Calculated properties

Formula  Space group  Case  Functional  Result
Ga2InN3  R3  P substituting for N (site 1 of 4), 1 in 12  DFT (r2SCAN)  substitution energy 0.9 eV
HgTe  -  (110)-oriented film, approx. thickness 7 Å, Se instead of the outermost Te  HSE06@PBE  calculated smallest direct gap 0.981 eV